{"formula": "AuBaBi₂", "sg": "Cmcm", "xc": "r2SCAN+rVV10", "Ba 5p PDOS per atom integrated over occupied states": 6.0, "Ba 5p-band center vs. EF (occupied states) [eV]": -14.21, "Au 5d PDOS per atom integrated over occupied states": 9.7, "Au 5d-band center vs. EF (occupied states) [eV]": -4.78, "Bi 6s PDOS per atom integrated over occupied states": 1.9, "Bi 6s-band center vs. EF (occupied states) [eV]": -11.06}
{"formula": "C24H30Cl2N6Pd", "sg": "P-1", "xc": "r2SCAN+rVV10", "enthalpy of formation [eV per atom]": -0.09}